DFT results

1. V2Pt3Zn (space group P4/mmm, #123): DFT-PBEsol ρ(300 K) 15.8 micro-ohm cm
2. HfTa2Nb3N6 (space group P-6m2): DFT-r2SCAN ρ(300 K) 33.0 micro-ohm cm
3. PtAg3 (space group Pm-3m): DFT-PBEsol ρ(300 K) 2.8 micro-ohm cm
4. TaWVC3 (space group R3, #146): DFT-PBEsol ρ(300 K) 42.3 micro-ohm cm
5. W2CuAl5 (space group P4/mmm, #123): DFT-PBEsol (remark: doubtful) ρ(300 K) 24.9 micro-ohm cm
6. V2GaN (space group R-3m): DFT-r2SCAN ρ(300 K) 37.4 micro-ohm cm
7. TiN, under biaxial strain of +1.2% in the (111) plane: DFT-r2SCAN ρ(300 K) 18.3 micro-ohm cm; vs measured: unstrained TiN (rock-salt, Fm-3m): resistivity = 25 μΩ cm
8. LaPdCuGa (space group R3m, #160): DFT-PBEsol ρ(300 K) 34.1 micro-ohm cm